GeSi₂C₂Sn (space group P3m1), In_Si (site 2 of 4), substituted fraction x = 1/12 by PBEsol => density of states within about 0.4 eV of the Fermi level 0.169 states/eV per atom